DFT results

HgZn2 (P-3m1) / r²SCAN / volume per atom: 17.9 Å³ per atom
In2Pd3 (P-3m1, #164) / r²SCAN / volume per atom: 18.9 Å³ per atom
Na5S8TaW (P-4, #81) / r²SCAN / volume per atom: 24.8 Å³ per atom
AcB6 (P-6m2, #187) / r²SCAN / volume per atom: 12.6 Å³ per atom